Compound, Space group, System, Theory, Mean distance to the nearest neighbour [Å], Mean distance from the Si site to its 10 nearest neighbours [Å]
Ta2Si, I4/mcm, on the lattice of Ta2Co, PBE, 2.569, 2.585